Calculations on Cu₃NaS₂ in #166 with r²SCAN+rVV10 yield a formation energy of -0.45 eV/atom. Calculations on FK₂ in #164 with r²SCAN yield a volume of 32.5 Å³/atom. With r²SCAN, we obtain for RhIr3Sb4Se4 in R3 a density of 10.19 g/cm³, an energy above competing phases of 1 meV/atom and a cohesive energy of 4.49 eV/atom. Calculations on tetragonal TlSe in I4/mcm with r²SCAN+rVV10 yield a net magnetic moment of 0.00 μB/atom. With r²SCAN, we obtain for orthorhombic tricopper germanide (spin-orbit: if heavy) a resistivity at 300 K of a square wire 8 nm wide in r2SCAN, with any correction for spin-orbit coupling of 15.2 μΩ cm. Calculations on AsNbZr in #62 with r²SCAN yield a bulk modulus of 166 GPa. With HSE06, we obtain for Te2Se in P21/c a calculated least direct gap of 1.36 eV. Calculations on TiV3O in P4/mmm with PBEsol yield a volume of 11.8 Å³/atom. Calculations on Bi₇O₂₄Pt₁₀ in #1 with r²SCAN yield a net magnetic moment of 0.00 μB/atom. Calculations on ordered TaNiIn₀.₅Ga₀.₅ in #115 with r²SCAN yield a formation energy of -0.23 eV/atom. Calculations on P₂SeTi₃ in #194 with r²SCAN yield a bulk modulus of 129 GPa. Calculations on MgHfTiZnAl4 in Pmm2 with r²SCAN yield a density of 5.33 g/cm³, a cohesive energy of 3.93 eV/atom and a states at Fermi level of 0.285 per eV per atom. With HSE06, we obtain for LaNa₆Sb₃ in #71 a calculated band gap of 0.72 eV. Calculations on Hf₃Mg₂N₅ in #166 with r²SCAN yield a phonon-limited resistivity at 300 K of 104.8 μΩ cm. With r²SCAN, we obtain for Al₄Ga₂S₉ in #9 a density of 2.71 g/cm³, an energy above competing phases of 6 meV/atom and a cohesive energy of 4.21 eV/atom. Calculations on Pb2HfSnO6 in R3 with r²SCAN+rVV10 yield a net magnetic moment of 0.00 μB/atom. Calculations on B₂GeMnO₆ in #149 with r²SCAN+U yield a shear modulus of 87 GPa and a Young's modulus of 222 GPa. With r²SCAN, we obtain for CuLiS₄SiSr in #1 a formation energy of -1.29 eV/atom. Calculations on AgHo₂In₃ in #156 with r²SCAN yield a root-mean-square Fermi velocity of 5.55 10⁵ m/s and a ratio of the middle to the lowest plasma frequency of 1.7. Calculations on HNb₇Te₂ in #44 with r²SCAN+rVV10 yield a density of 8.09 g/cm³, an energy above competing phases of 39 meV/atom, a cohesive energy of 5.71 eV/atom and a states at Fermi level of 0.68 per eV per atom. With r²SCAN+rVV10, we obtain for AlCuTe₄Zn₂ in #121 a bulk modulus of 55 GPa. With r²SCAN, we obtain for Li4Mg2GaAl in P-4m2 a formation energy of -0.18 eV/atom. With r²SCAN, we obtain for C₄Si₃ in #33 an electronic permittivity of 9.58, a lowest optical vibration at Γ of 67 cm⁻¹, a highest vibration at Γ, with the longitudinal shift of 1648 cm⁻¹ and a mean frequency of the polar vibrations of 352 cm⁻¹. In the lab, SSeSi (phase not stated) shows a density of 2.67 g/cm³ (orthorhombic, shock-synthesised, X-ray density). Calculations on SSeSi in #33 with r²SCAN yield a density of 3.17 g/cm³, an energy above competing phases of 56 meV/atom and a cohesive energy of 3.97 eV/atom. With r²SCAN, we obtain for AlBi₂Ir₃ in #189 a density of 13.76 g/cm³, an energy above competing phases of 501 meV/atom, a cohesive energy of 4.78 eV/atom and a states at Fermi level of 0.35 per eV per atom. Calculations on the (211) face of BiCr₂GdO₆ in #26 with r²SCAN yield a surface energy of 1.49 J/m2. With r²SCAN+rVV10, we obtain for the (010) face of zinc(II) iodide in #72 a surface energy of 0.10 J/m2. Calculations on Ge₄HgO₁₂Si₃ in #173 with HSE06 yield a formation energy of -2.02 eV/atom. Calculations on Rh₂Si₂Y in #139 with r²SCAN yield a volume of 16.2 Å³/atom. Calculations on the (011̄8) face of N₃Th₂Y₂ in #166 with r²SCAN yield a work function of 2.24 eV. Calculations on Nb₃O₆Y in #155 with r²SCAN yield an electronic permittivity by r2SCAN of 8.24. With r²SCAN+rVV10, we obtain for AsGaSi₄ in #186 a shear modulus of 61 GPa and a Young's modulus of 149 GPa.